DFT results

With r²SCAN+rVV10, we obtain for rock-salt EuSe (Fm-3m, no. 225) an electronic DOS at the Fermi energy of 0.28 per eV per atom.

With DFT-r2SCAN, we obtain for AuCu2Sc3 (P-3m1, no. 164) an electronic DOS at the Fermi energy of 0.61 per eV per atom.

Calculations on Ga2Zn3Y3 (Cmcm, no. 63) with DFT-r2SCAN yield an electronic DOS at the Fermi energy of 0.41 per eV per atom.

With DFT-r2SCAN, we obtain for Ni14FeNb (P4/mmm, no. 123) an electronic DOS at the Fermi energy of 1.16 per eV per atom.

With DFT-r2SCAN, we obtain for BiMgSc2 (P4/mmm, no. 123) an electronic DOS at the Fermi energy of 0.14 per eV per atom.

With DFT-r2SCAN, we obtain for GaPtScGe (Amm2, no. 38) an electronic DOS at the Fermi energy of 0.40 per eV per atom.

Calculations on CrTiSb (Pnma, no. 62) with DFT-r2SCAN yield an electronic DOS at the Fermi energy of 0.28 per eV per atom.

Calculations on SnNiMg (Pnma, no. 62) with DFT-r2SCAN yield an electronic DOS at the Fermi energy of 0.40 per eV per atom.

With DFT-r2SCAN, we obtain for Sc3CoAl3Si2 (P-62m) an electronic DOS at the Fermi energy of 0.30 per eV per atom.

With DFT-r2SCAN, we obtain for MnRh6SiAs3 (P-6m2) an electronic DOS at the Fermi energy of 0.41 per eV per atom.

Calculations on GaCuPdIr (F-43m, no. 216) with DFT-r2SCAN yield an electronic DOS at the Fermi energy of 0.33 per eV per atom.

Calculations on Sc8RhPd2 (C2/m) with DFT-r2SCAN yield an electronic DOS at the Fermi energy of 0.87 per eV per atom.

With DFT-r2SCAN, we obtain for Nb14Ba4O23 (Cmmm, no. 65) an electronic DOS at the Fermi energy of 0.24 per eV per atom.

With DFT-r2SCAN, we obtain for Al2ZnPt2RhZr3 (Amm2, no. 38) an electronic DOS at the Fermi energy of 0.59 per eV per atom.

Calculations on Zr5Ru4In (P4/mmm) with DFT-r2SCAN yield an electronic DOS at the Fermi energy of 0.31 per eV per atom.

With DFT-r2SCAN, we obtain for CuGeAs2 (I-42d, no. 122) an electronic DOS at the Fermi energy of 0.52 per eV per atom.